Calculated properties

| formula | case | method | remark | core-level Co 2p3/2 binding-energy shift (relative to the substrate's own line) [eV] |
|---|---|---|---|---|
| adsorbate-free Co (0001) facet | surface Co atom (bonded to 9 Co, and to F and Cl of the adsorbate; 0.2 Å above the adsorbate-free surface's top heavy atom) beside reacted ClF3 (split into Cl (on Co) and 3 × F (on Co)), coverage 1.19 per nm² | RPBE ΔSCF on r2SCAN+rVV10 geometries | its lab check passed, but had no case like this; other products may be lower; about the mean of a spin-split line | -0.22 |